First-principles data

Crystal	Symmetry	Case	Method	Remark	Result
MAX-phase Ti2GaN	-	-	vdW-DF-cx	-	DOS near EF (about ±0.4 eV) 0.440 states/eV per atom
ScInN2	P1, #1	neutral Sc self-interstitial (Sc_i), 24-atom simulation cell, with respect to the elemental phases	optB88-vdW	doubtful: it includes the strain energy of another functional's geometry	ΔEf 1.64 eV
Si3C	P-6m2, #187	-	GFN1-xTB (tight binding)	-	DOS near EF (about ±0.4 eV) 0.204 states/eV per atom
URhSn	P-62m, #189	-	GGA-PBEsol	-	V/N 20.2 Å3/atom
Ba2VPO7	Cm	neutral O vacancy (site 1 of 5), 33-atom cell	r2SCAN+rVV10	doubtful	calculated largest spacing between adjacent energy levels near the Fermi level 1.531 eV
Al3NP2	Imm2	Ge substituting for N, 1 in 9	r²SCAN	-	total spin moment per cell 0.926 μ_B; maximum local spin moment 0.213 μ_B
α-AgAlO2	-	(10-10) face, 5.8 Å slab	r2SCAN+rVV10	doubtful: it includes the strain energy of another functional's geometry	surface energy σ 2.77 J/m2
IrPdNi2Si2	P4mm, #99	neutral Ni vacancy defect (Vac_Ni), 24-atom supercell	r²SCAN	-	DOS near EF (about ±0.4 eV) 0.395 states/eV per atom
Pb5Cd2Se2Te5	Cm, #8	Br incorporated on the Te sublattice (Br_Te) (site 2 of 5), 1/15 substitution	GGA-PBEsol	-	energy of substitution -0.51 eV
LaSnSe	I4/mmm	neutral Sn vacancy, 30-atom cell, from the pure elements	GGA-PBEsol	-	ΔEf 1.15 eV
SbGaS2Te	Cc, #9	Bi incorporated on the Te sublattice (Bi_Te), 1/6 substitution	WC	-	calculated energy separation between the highest filled and lowest empty states 0.000 eV
BaRh2In	-	(10-10)-cut slab, approximately 12 Å thick, indexed in the ordered unit cell, with Ir on the outermost Rh sites	GGA-PBEsol	-	DOS near EF (about ±0.2 eV) 0.764 states/eV per atom